Calculated properties

C6Si5Sn (space group Cm, #8), +2.4% (001) biaxial strain by r2SCAN meta-GGA -> orientationally averaged effective hole mass (harmonic average) 0.572 m₀
CsMgCl3 (cesium magnesium chloride) (space group R-3m, #166) by DFT (PBEsol) -> orientationally averaged effective hole mass (harmonic average) 1.621 m₀
HfIn2O7Si (space group Cm, #8) by DFT (PBEsol) (remark: doubtful) -> orientationally averaged effective hole mass (harmonic average) 2.713 m₀
ScCu2InO4 (scandium copper indium oxide) (space group P312, #149) by PW91 -> orientationally averaged effective hole mass (harmonic average) 3.228 m₀
MgLa2O4 (space group I4/mmm) by DFT (PBE) -> orientationally averaged effective hole mass (harmonic average) 1.864 m₀
ordered LiCl0.75Br0.25 (space group C2/m, #12), -1.2% (010) biaxial strain by r2SCAN meta-GGA (remark: doubtful) -> orientationally averaged effective hole mass (harmonic average) 1.116 m₀
Sr3HfTi2O9 (strontium hafnium titanium oxide) (space group P-3m1, #164) by DFT-LDA -> orientationally averaged effective hole mass (harmonic average) 1.154 m₀
ordered Cs0.5K0.5Cl (space group Cmcm, #63), with the lattice vectors of CsAgCl2 by DFT (PBEsol) -> orientationally averaged effective hole mass (harmonic average) 1.743 m₀
AlAsNP (space group P3m1, #156) by r²SCAN+rVV10 (remark: doubtful) -> orientationally averaged effective hole mass (harmonic average) 0.658 m₀
AuAlCl4 (gold aluminum chloride) (space group C2/m, #12) by PBEsol+D3 -> orientationally averaged effective hole mass (harmonic average) 2.401 m₀
PbHgS2 (space group R3m) by DFT (PBE) -> orientationally averaged effective hole mass (harmonic average) 0.656 m₀
NaCaLaBr6 (sodium calcium lanthanum bromide) (space group P312, #149) by r²SCAN+rVV10 -> orientationally averaged effective hole mass (harmonic average) 1.259 m₀